DFT (PBEsol) predicts that YScInN3 (Cmmm) has a ΔE relative to the I4mm configuration of 14.86 meV atom⁻¹.